Calculated properties

HfZr₂N₃ in No. 164
functional: PET-OMat-S (machine-learned potential)
remark: without LO-TO splitting
highest zone-center phonon frequency: 509 cm-1

cubic LaAlO₃ in No. 221
functional: PBE
lattice constant a: 3.811 Å
density: 6.418 g/cm³
mean distance to the nearest neighbour: 2.063 Å
mean distance from La to its 12 nearest neighbours: 2.695 Å
lab value: a = 3.79 Å (perovskite, cubic perovskite cell); LaAlO3 (perovskite, R-3c): density 6.532 g/cm³ (from unit-cell volume)

Si₄H, 2D sheet
functional: HSE06
electron affinity: 3.57 eV

rock-salt ZrN, (001) surface plane, 13.8 Å thin film
functional: PBEsol
density of states within about 0.2 eV of the Fermi level: 0.292 states/eV per atom

ordered Ge₀.₅Si₀.₅O₂ in No. 14, (001) surface plane, 7.1 Å thin film
functional: vdW-DF-cx
electron affinity: 4.22 eV

Ti₂TaVSi₄ in No. 25
functional: PBE
lattice constant a: 3.516 Å
lattice constant b: 7.488 Å
lattice constant c: 4.438 Å
density: 6.253 g/cm³
mean distance to the nearest neighbour: 2.548 Å
mean distance from V to its 12 nearest neighbours: 2.743 Å

cubic perovskite SrTiO₃, vanadium dopant on a Ti site, 25% V substitution
functional: mBJ
net spin moment of the cell: 1 μB
largest spin moment on one atom: 0.808 μB

Ti3CN2 in P-3m1, (10-10) surface, 10.4 Å film
functional: PBEsol
mean distance to the nearest neighbour: 2.005 Å
distance between the film's outermost nuclei: 9.133 Å
shortest distance between two atoms: 1.883 Å

PdCd₃, (111)-oriented slab, approx. thickness 7 Å, Ag instead of the outermost Cd
functional: PBEsol
remark: doubtful
density of states within about 0.2 eV of the Fermi level: 0.535 states/eV per atom

In₂GaAlSb₄ in No. 1, neutral vacancy on the Al sublattice, supercell of 32 atoms
functional: AM05
remark: doubtful
net spin moment of the cell: 0.089 μB
largest spin moment on one atom: 0.025 μB

InSbGaAl₂As₅ in No. 8
functional: PBEsol
formation energy: -0.15 eV/atom

NbW2MoS8 in P3m1
functional: r2SCAN+rVV10
remark: doubtful
density of states within about 0.4 eV of the Fermi level: 0.183 states/eV per atom